First-principles data

| crystal | symmetry | case | theory | result |
|---|---|---|---|---|
| monoclinic CrAu5 | No. 12 | +2% strain along [001], no Poisson relaxation | PBEsol | mean distance to the nearest neighbour 2.825 Å; shortest distance from Au to its first shell of neighbours 2.793 Å; longest distance from Au to its first shell of neighbours 2.911 Å |
| HfSn2S6 | - | sheet, +1.2% biaxial strain in its plane | r2SCAN | mean distance to the nearest neighbour 2.567 Å; height between the outermost atoms 2.884 Å; shortest distance from Sn to its first shell of neighbours 2.573 Å; longest distance from Sn to its first shell of neighbours 2.607 Å |
| orthorhombic VPd5 | No. 65 | (100) plane strained biaxially by -2.4%, remaining dimensions unchanged | r2SCAN | mean distance to the nearest neighbour 2.655 Å; shortest distance from V to its first shell of neighbours 2.660 Å; longest distance from V to its first shell of neighbours 2.719 Å |
| GeGaBiSe | P3m1 | on the lattice of GeGaSbSe | r2SCAN+D3(BJ) | mean distance to the nearest neighbour 2.494 Å; mean distance from the Bi site to its 3 nearest neighbours 2.663 Å |
| cubic Mn4FeRu3Ni4Al4 | No. 215 | in the Mn4FeRu3Ni4Ga4 lattice | r2SCAN | mean distance to the nearest neighbour 2.508 Å; mean distance from the Al site to its 14 nearest neighbours 2.699 Å |
| monoclinic Pd5NiGe4 | No. 6 | +1.5% strain along [100], no Poisson relaxation | r2SCAN | mean distance to the nearest neighbour 2.457 Å; shortest distance from Pd to its first shell of neighbours 2.456 Å; longest distance from Pd to its first shell of neighbours 3.238 Å |
| orthorhombic W2B3 | No. 44 | (100) plane strained biaxially by +1%, remaining dimensions unchanged | r2SCAN | mean distance to the nearest neighbour 1.998 Å; shortest distance from W to its first shell of neighbours 2.267 Å; longest distance from W to its first shell of neighbours 2.430 Å |
| orthorhombic In4GaAs3Sb2 | No. 44 | (010) plane strained biaxially by +2.25%, remaining dimensions unchanged | r2SCAN | mean distance to the nearest neighbour 2.830 Å; shortest distance from As to its first shell of neighbours 2.680 Å; longest distance from As to its first shell of neighbours 2.924 Å |